According to vdW-DF2, SbOBr (P4/nmm) has a computed minimum direct band gap of 1.858 eV.
According to WC, BaSrFe2O6 (P4/mmm) (ferromagnetic alignment) has an average volume per atom of 11 Å^3/atom.
At the hybrid DFT (HSE06) level, Hf6MoCu (Pmmm) shows a near-Fermi-level density of states (DOS, window half-width ≈ 0.2 eV) of 0.860 states/eV per atom.
According to DFT (r2SCAN), In7Bi3As2Sb2 (R3m) has a formation energy from the elements of -0.2 eV per atom.
At the DFT (r2SCAN) level, W3MoO12 (I4mm) (at 12 GPa) shows an average volume per atom of 13 Å^3/atom.
According to r2SCAN+D3(BJ), SnGeSSe3 (P21/m) has an average volume per atom of 24 Å^3/atom.
At the DFT (PBEsol) level, WRh (Pmma) (remark: without LO-TO splitting) shows a highest phonon wavenumber at q = 0 (without LO–TO splitting) of 235 cm⁻¹.
According to SevenNet-0 (machine-learned potential), Sr4MgZn3Ge4 (Imm2) has a lowest zone-center optical phonon frequency (negative if imaginary) of 25.67 cm⁻¹.
At the PBEsol+DMFT level, Ti2Ag3 (I4/mmm) (at 15 GPa) shows a highest long-lived on-site d-electron moment in the paramagnetic (PM) phase of 0.533 μB, an instantaneous d-shell moment (maximum over sites) of 1.752 μB and a m*/m_band of 1.477.
According to HSE06+D3(BJ), C6H3F3 (C2/c) (at 4.5 GPa) has a lowest zone-center optical phonon frequency (negative if imaginary) of 49.57 cm⁻¹.
At the GLLB-SC level, NaTaF6 (P42/mcm) (shear strain of +6.75% between the [001] and [110] directions) shows a computed E_gap of 10.0 eV.
According to DFT-LDA, C7H6ClN3O4S2 (P1) ((001) plane strained biaxially by +1.5%, remaining dimensions unchanged) (remark: doubtful) has an orientationally averaged effective hole mass (harmonic average) of 6.851 m_0.
At the hybrid DFT (HSE06) level, Na3PuO4 (Fmmm) shows a net magnetization of 0.4 μ_B/atom.
According to DFT (r2SCAN), ScTiCu2 (P4/mmm) has a net magnetization of 0.2 μ_B/atom.
At the mTASK level, Cs2InH5 (P4/mmm) (uniaxially strained by +1% along [110]) (remark: doubtful: the differences between the cells may be largely numerical noise or rounding) shows an orientationally averaged effective hole mass (harmonic average) of 1.442 m_0.
At the DFT-LDA level, Li4ZrS4 (I-42m) shows a computed E_gap of 2.7 eV.
At the BEEF-vdW level, Ba2ZnAg3Sn4 (P-4m2) (at the lattice parameters of Ba2MgAg3Sn4) shows a near-Fermi-level density of states (DOS, window half-width ≈ 0.2 eV) of 0.468 states/eV per atom.
At the r2SCAN+D3(BJ) level, As4Se2S3 (C2/c) (-3.6% [100] uniaxial strain, lateral dimensions fixed) shows a mean NN distance of 2.298 Å, a minimum first-shell coordination distance d_min of Se of 2.353 Å and a longest Se–X distance (X = first-shell neighbor) of 2.442 Å.
At the vdW-DF-cx level, Hf4N3 (R-3m) (+3% (0001) biaxial strain) shows a near-Fermi-level density of states (DOS, window half-width ≈ 0.2 eV) of 0.358 states/eV per atom.
At the DFT (PBEsol) level, TiZrN2 (P-6m2) shows a near-Fermi-level density of states (DOS, window half-width ≈ 0.2 eV) of 0.274 states/eV per atom and a mean carrier speed at the Fermi energy of 4.290 10⁵ m/s.
At the DFT (r2SCAN) level, NbW (Amm2) shows an average volume per atom of 17 Å^3/atom.
According to rev-vdW-DF2, PbSbF5 (Cc) has a computed minimum direct band gap of 4.524 eV.
At the DFT (PBEsol) level, CuIn5 (P4/mmm) ((100) plane strained biaxially by -4.5%, remaining dimensions unchanged) shows a near-Fermi-level density of states (DOS, window half-width ≈ 0.2 eV) of 0.431 states/eV per atom, a strain energy of 35.83 meV/atom and an average in-plane stress (σ_xx + σ_yy)/2 (tensile > 0) of -6.524 GPa.
According to optPBE-vdW, TiAu4 (I4/m) (+2% biaxial strain in the (001) plane, other dimensions held) has a strain energy of 11.52 meV/atom and an average in-plane stress (σ_xx + σ_yy)/2 (tensile > 0) of 5.036 GPa.